DFT results

## rhombohedral Ca4Ga2Al (R-3m, no. 166), neutral Ga_i defect, 28-atom supercell, referenced to the pure elements
DFT-PBEsol results
defect formation enthalpy ΔH_f: -0.95 eV

## Ge3BiGaTe6 (Cm), neutral Ge vacancy (site 2 of 3), 33-atom cell, from the pure elements
PET-OMat-S (machine-learned potential) results
remark: doubtful: it includes the strain energy of another functional's geometry
defect formation enthalpy ΔH_f: 1.04 eV

## cubic Ti3Cu2O (P4_132, no. 213), neutral V_Ti defect, 24-atom supercell, referenced to the pure elements
DFT-r2SCAN results
defect formation enthalpy ΔH_f: 1.64 eV

## monoclinic TaW3Mo3N7 (Cm, no. 8), neutral V_W defect (site 1 of 3), 42-atom supercell, referenced to the pure elements
r²SCAN+D3(BJ)-ATM results
defect formation enthalpy ΔH_f: -1.81 eV